Compound & Symmetry & Case & Theory & Remark & Surface energy per unit area [J/m2] \\
\hline
Cu2NiO3(100) surface & Pmmn & 7.9 Å thin film & DFT (r2SCAN) & not the ground state & 0.83 \\
Li2HCl(11-20) surface & R-3m & 5.0 Å thin film & PET-OMat-S+D3(BJ) (machine-learned potential) & - & 0.57 \\
Nb4Au(100) surface & C2/m & 6.7 Å thin film & DFT (PBEsol) & - & 3.37 \\
Pb3ZnSTe3(110) surface & Amm2 & 10.3 Å thin film & DFT (r2SCAN) & - & 0.35 \\
ScHfIrPd(110) surface & F-43m & 9.2 Å thin film & DFT (r2SCAN) & - & 1.49 \\
CoPdNi3 & R3m & (11-20) surface, 7.6 Å film & DFT (PBEsol) & - & 2.29 \\
Hf5VRu4(110) surface & P4/mmm & 4.5 Å thin film & DFT (PBEsol) & not the ground state; doubtful & 2.21 \\
Zr3Ta2C5(100) surface & C2/m & 14.0 Å thin film & DFT (r2SCAN) & - & 4.24 \\
nickel disilicide (NiSi2) & Fm-3m & (311) slab, 19.5 Å thin film & DFT (PBEsol) & - & 1.52 \\
Mg6S5Se(010) surface & C2/m & 16.6 Å thin film & DFT (PBEsol) & - & 1.06 \\
Rb2SrSnTe4(001) surface & I-42m & 8.0 Å thin film & PBEsol+D3(BJ) & doubtful: it includes the strain energy of another functional's geometry & 0.70 \\
Cu2CdSiS4(100) surface & I-42m & 10.8 Å thin film & HISS & doubtful: it includes the strain energy of another functional's geometry & 0.90 \\
Ca2Pt2GaSn3(010) surface & Cm & 8.7 Å thin film & DFT (PBEsol) & - & 0.98 \\
CaMgYZn(110) surface & P4mm & 10.1 Å thin film & hybrid DFT (HSE06) & doubtful: it includes the strain energy of another functional's geometry & 0.79 \\
Sr3SiCl2(100) surface & Immm & 12.2 Å thin film & HISS & doubtful: it includes the strain energy of another functional's geometry & 0.42 \\
LaNiSi2 & R-3m & (11-20) surface, 5.9 Å film & PET-OMat-S (machine-learned potential) & - & 1.19 \\
BaMgAu2Zn(100) surface & I-4m2 & 6.5 Å thin film & DFT (r2SCAN) & - & 0.77 \\
Au5Ag2Cu(100) surface & I4/mmm & 8.0 Å thin film & DFT (PBEsol) & - & 1.26 \\
LaAuCuGa2(110) surface & P4/nmm & 8.7 Å thin film & DFT-LDA & doubtful: it includes the strain energy of another functional's geometry & 1.29 \\
FrCrSe2 & R-3m & (11-20) surface, 7.7 Å film & hybrid DFT (HSE06) & doubtful: it includes the strain energy of another functional's geometry & 0.28 \\
In4GaN5(100) surface & Imm2 & 6.9 Å thin film & PET-OMAD-S+D3(BJ) (machine-learned potential) & - & 1.81 \\
RuRhCoAl(11-20) surface & P3m1 & 5.4 Å thin film & DFT (PBEsol) & - & 2.55 \\
Hf4NbC5(100) surface & I4/m & 7.2 Å thin film & PET-OMat-S (machine-learned potential) & - & 2.30 \\
Li2TeS3(010) surface & P21/c & 11.3 Å thin film & SG4 & doubtful: it includes the strain energy of another functional's geometry & 0.97 \\